DFT results

DFT (r2SCAN) predicts that MnMoO4 [I41md] has a bulk modulus of 155 GPa.

DFT (r2SCAN) gives Rb3Ba7Ni5Ir5O30 [R3m, No. 160] a V/N of 13.4 Å3/atom.

DFT (r2SCAN) predicts that SrZrNSF [Pmmn] has a calculated band-gap energy of 2.12 eV.

DFT (r2SCAN) predicts that the (010) surface of Mo4Fe4GeSi3 [Pmn21] has a workfunction of 4.43 eV.

r2SCAN+rVV10 predicts that VSbP [Immm, No. 71] has a largest site-resolved magnetic moment of 0.57 Bohr magnetons, a magnetization of 0.00 T, a spin polarization ratio at the Fermi energy (absolute value) of 0.00 % and an energy change from FM to the most stable non-FM ordering of -11 meV per magnetic atom.

DFT (r2SCAN) gives WRe3 [P42/mmc] a modulus of rigidity of 138 GPa and a Young's modulus E of 368 GPa.

DFT (r2SCAN) gives Y4Sc5Zr2Rh9B16 [R-3m, No. 166] a V/N of 12.7 Å3/atom.

DFT (r2SCAN) gives SrScSiBO6 [P21/c, No. 14] an electronic dielectric permittivity εel (r2SCAN meta-GGA) of 3.36.

r2SCAN+U gives Cu3NiSi4O12 [P2/m, No. 10] (remark: the magnetic order is undecided) a magnetic moment of 0.05 Bohr magnetons per atom.

DFT (r2SCAN) predicts that Ni2Cu [Immm, No. 71] has a ΔEf of 0.06 eV per atom.

DFT (r2SCAN) predicts that the Y2ScBi2Te(10-12) surface [P63/mmc, No. 194] has a γ_surf of 0.79 J m⁻².

DFT (r2SCAN) gives the (01-12) surface of Pt2Al3Si [R3m] a γ_surf of 1.30 J m⁻².

DFT (r2SCAN) predicts that Fe4TlSb12 [Im-3] has a magnetic moment of 0.00 Bohr magnetons per atom.

hybrid DFT (HSE06) predicts that Cu2HgO3 [C2/c, No. 15] has a calculated smallest direct gap of 2.59 eV.

DFT (r2SCAN) predicts that the CuBS2(120) surface [Pna21, No. 33] has a γ_surf of 0.43 J m⁻².

DFT (r2SCAN) predicts that AgNOF4 [P4/ncc, No. 130] has a ΔEf of -0.93 eV per atom.